DFT results

PET-MAD-S 1.6 (machine-learned potential) gives orthorhombic TiW2ZrSi4 in Pmm2, No. 25 (remark: doubtful: it relaxed to a cell whose proportions differ from the given one's by over 8%) a shear modulus (Hill average) of 75.96 GPa, a Young's modulus (Hill average) of 193.5 GPa, a Poisson's ratio (Hill average) of 0.274, a longitudinal speed of sound in a polycrystal of 5.527 km/s, a transverse speed of sound in a polycrystal of 3.086 km/s and an elastic Debye temperature of 405.0 K. PET-OMAD-S+D3(BJ) (machine-learned potential) gives InTe in C2/m (remark: doubtful: it relaxed to a cell whose proportions differ from the given one's by over 8%) a shear modulus (Hill average) of 22.72 GPa, a Young's modulus (Hill average) of 59.65 GPa and a Poisson's ratio (Hill average) of 0.313. MACE-MPA-0 (machine-learned potential) predicts that HgCdSTe in P3m1 has a shear modulus (Hill average) of 13.26 GPa, a Young's modulus (Hill average) of 35.72 GPa, an elastic constant C11 of 56.65 GPa, an elastic constant C12 of 31.38 GPa, an elastic constant C13 of 27.05 GPa and an elastic constant C33 of 65.53 GPa. SevenNet-l3i5 (machine-learned potential) gives tetragonal TaSiC2 in P-4m2, No. 115 a shear modulus (Hill average) of 45.35 GPa, a Young's modulus (Hill average) of 126.0 GPa, an elastic constant C11 of 304.6 GPa, an elastic constant C12 of 116.1 GPa, an elastic constant C13 of 153.2 GPa and an elastic constant C33 of 243.4 GPa.